Simulation summary

compound & symmetry & theory & remark & net magnetic moment [μB per atom] \\
\hline
Lu₆PtGe₂Si₇ & Pm & DFT-r2SCAN & - & 0.0 \\
La₃YSi₄O₁₃ & P1̄ & DFT-r2SCAN & - & 0.0 \\
NdMgSi₂ & I4₁/amd & DFT-r2SCAN & 4f moments left out & 0.0 \\
KNO3 & R-3m & r2SCAN+rVV10 & - & 0.0 \\
Ag2Ta3S6 & P63/mmc & DFT-r2SCAN & - & 0.0 \\
Mo₈AlSi₁₅ & P4mm & DFT-r2SCAN & - & 0.0 \\
CaCr2O4 & Pnma & r2SCAN+U & - & 0.0 \\
K5LaBi4Te10 & C2/m & r2SCAN+rVV10 & - & 0.0 \\
Ti₅In₂B₈ & P3̄m1 & DFT-r2SCAN & - & 0.0 \\
Mn₂WAl & Fm3̄m & DFT-r2SCAN & - & 1.3 \\
Y₃Pd₂₀Si₆ & Fm3̄m & DFT-r2SCAN & - & 0.0 \\
Th2N2Te & I4/mmm & DFT-HSE06 & - & 0.0 \\